Calculated properties

DD-PBE0 on HSE06 geometries gives O on N's site next to O on N's site in h-BN in P63/mmc (at the measured lattice, charge -1, spin 1/2, about C1 symmetry, nucleus: B with 2 N at 1.45 to 1.48 Å and 1 B at 1.63 Å, 1.63 Å from the atom with the most spin) an a_iso(¹¹B) of 9.14 MHz, a dipolar hyperfine coupling T of ¹¹B (A∥ = a_iso + 2T) of 16.9 MHz, a nuclear quadrupole coupling constant of ¹¹B of 3.32 MHz and a site spin magnetisation (Voronoi-cell integration) of 0.221 electrons.